Calculated properties

Compound & Space group & Functional & Remark & ΔH$_{mix}$ relative to VI$_{2}$ (P$\bar{3}$m1) and VBr$_{2}$ (P$\bar{3}$m1) [meV/atom] \\
\hline
V4IBr7 & P3m1 & LDA & not the ground state; doubtful: it includes the strain energy of another functional's geometry & 7.169 \\